Si(111):F with a single F on every topmost Si atom, Hf atom (in Cl3Hf; bonded to 3 Cl, and to 2 F of the surface) of reacted HfCl4 (split into Cl3FHf (with F from the slab, on F) and Cl (on Si)), adsorption density 0.87 nm⁻² by HSE06 ΔSCF on r2SCAN+rVV10 geometries (remark: its lab check passed, but had no case like this; an idealized termination; its calibration, in a metal, may not carry over; other products may be lower; less sure for a transition metal in a compound) → binding energy E_b of the hafnium 4f7/2 level with respect to the vacuum level of the surface without adsorbates (calibrated to one measured line) 23.69 eV
clean m-HfO2(-111), surface Hf atom (bonded to 6 O, and to Cl of the adsorbate; 1.0 Å below the adsorbate-free surface's top heavy atom; one of 2 alike) beside intact adsorbed MoO2Cl2, adsorption density 0.76 nm⁻² by r2SCAN ΔSCF on r2SCAN+rVV10 geometries (remark: its lab check passed, but had no case like this; its calibration, in a metal, may not carry over; less sure for a transition metal in a compound) → binding energy E_b of the hafnium 4f7/2 level with respect to the vacuum level of the surface without adsorbates (calibrated to one measured line) 21.70 eV
amorphous SiO2 with 4.1 OH per nm², Hf atom (in a molecule with no bond to the surface; bonded to 3 N and 5 C) of intact adsorbed HfCp(NMe2)3, coverage 0.69 per nm² by HSE06 ΔSCF on r2SCAN+rVV10 geometries (remark: its lab check passed, but had no case like this; one small patch, and a learned potential made the glass; the surface is metastable, as it has a lower form; its calibration, in a metal, may not carry over; at best metastable, as a reacted form is lower; less sure for a transition metal in a compound) → binding energy E_b of the hafnium 4f7/2 level with respect to the vacuum level of the surface without adsorbates (calibrated to one measured line) 21.29 eV
clean (0001) surface of ruthenium, Hf atom (in Cl3Hf; bonded to 3 Cl, and to 3 Ru of the surface) of the adsorbed product of the step HfCl4 → HfCl3* + Cl*, adsorption density 0.99 nm⁻² by r2SCAN ΔSCF on r2SCAN+rVV10 geometries (remark: its lab check passed, but had no case like this; its calibration, in a metal, may not carry over; the product may have lower forms; less sure for a transition metal in a compound) → Fermi-referenced Hf 4f7/2 XPS binding energy calibrated to a single measured peak 15.61 eV